First-principles data

1. Cs2Mg3SnP4 in Cm: G0W0 with spin-orbit coupling calculated band gap 1.10 eV